Simulation summary

Compound  Case  Method  Elevation of Br relative to its starting height at an elapsed time of 16.61 fs [Å]  Elevation of Br relative to its starting height at an elapsed time of 35.69 fs [Å]  Elevation of Br relative to its starting height at an elapsed time of 54.23 fs [Å]  Elevation of Br relative to its starting height at an elapsed time of 80.84 fs [Å]  Elevation of Br relative to its starting height at an elapsed time of 113.35 fs [Å]  Elevation of Br relative to its starting height at an elapsed time of 149.35 fs [Å]
initially clean Mo(110) with 1.2 Br atoms added per nm²  recoil ejection of Br from the surface, 0.84 nm² slab at 0 K, outermost Br with 3 bonds to substrate Mo, launched at 4.379 eV along the outward normal, single run  r2SCAN molecular dynamics  0.53  1.06  1.50  2.03  2.56  3.06